Simulation summary

Task: estimate the PET-OMat-S (machine-learned potential) result for an ordered FeNiAs0.5P0.5(11-20) slab (space group #166) (3.7-Å-thick slab).
Answer: surface energy 1.34 J/m2

Q: What does GGA-PBEsol give for TiPtSi2 (space group #31) (remark: doubtful: it includes the strain energy of another functional's geometry)?
A: The formation energy is -0.66 eV/atom.